At the SCAN level, B2 AlRu (space group Pm$\bar{3}$m) shows a DOS within ~0.4 eV of E$_F$ of 0.713 states/eV per atom.